Calculated properties

Calculations on ZnMgSi2N4 (space group #7) with DFT-LDA yield an orientationally averaged effective hole mass (harmonic average) of 1.129 m_0.
With GGA-PBEsol, we obtain for Al4AsSb3 (space group Cm) an orientationally averaged effective hole mass (harmonic average) of 0.186 m_0.
With GGA-PBEsol, we obtain for KH2PO3S (space group #8) ((100) biaxial strain, ε = +1%) (remark: doubtful) an orientationally averaged effective hole mass (harmonic average) of 7.523 m_0.
With GGA-PBE, we obtain for Zn2Mg2S2SeTe (space group #1) ((001) biaxial strain, ε = -2%) an orientationally averaged effective hole mass (harmonic average) of 0.454 m_0, a strain energy per atom of 5.087 meV/atom and an average in-plane normal stress (+ tensile, − compressive) of -1.564 GPa.
Calculations on a sheet of Hf4SeS7 with rVV10 yield an orientationally averaged effective hole mass (harmonic average) of 0.249 m_0.
Calculations on Ga2SeS (space group #160) with r2SCAN+D3(BJ) yield an orientationally averaged effective hole mass (harmonic average) of 0.393 m_0.
With GGA-PBE, we obtain for lead scandium tantalate (space group #25) (remark: doubtful) an orientationally averaged effective hole mass (harmonic average) of 0.577 m_0.
Calculations on zinc metasilicate (space group #155) (uniaxial strain ∥ [0001]: +3.6%) with GGA-PBE (remark: doubtful) yield an orientationally averaged effective hole mass (harmonic average) of 1.335 m_0.